DFT results

When Ba₂PbSnO₆ in P4/mmm, tetragonal is calculated with DFT (PBEsol), the density is 7.724 g/cm³, the mean distance to the nearest neighbour is 2.254 Å, the lattice constant a is 4.213 Å, the lattice constant c is 8.436 Å and the mean distance from the Pb site to its 6 nearest neighbours is 2.131 Å.

We ran DFT (PBEsol) on MgZnO₂ in P4/mmm, tetragonal (under uniaxial strain of -3% in the [100] direction) and found that its lowest optical phonon at the zone centre (negative if imaginary) is 185.2 cm⁻¹ and its mean electronic relative permittivity is 4.239.

We ran DFT (PBE) on SnGe₄S₂Se₃ in R3m, rhombohedral (-1% equibiaxial strain in (101̄0)) and found that its volume is 23.5 Å³/atom.

When InGaP₂ in P4̄m2, tetragonal (lattice fixed to that of InGaAs₂) is calculated with r2SCAN meta-GGA, the computed band gap is 0.88 eV. Experiment gives unstrained In0.5Ga0.5P (alloy) a band gap of 1.99 eV (13 K, direct).